Calculated properties

[PBEsol] Co₆LiZnGa₄ (No. 139): theoretical energy gap = 0.00 eV
[PBEsol] ZnAlSbTe (No. 160), (112̄0) facet, 6.5 Å thick film: ionization energy = 5.07 eV
[r2SCAN+SOC] Zr₃PtPd₂Al₃ (No. 189), (101̄0) facet, 17.9 Å thick film: surface energy = 1.98 J m-2
[r2SCAN] Ca₃Y₃AgS₈ (No. 166), neutral missing sulfur atom (5-fold site), calculated in a cell of 30 atoms: average outward displacement of the defect's nearest neighbors = -0.221 Å, largest displacement magnitude among host-lattice atoms = 1.374 Å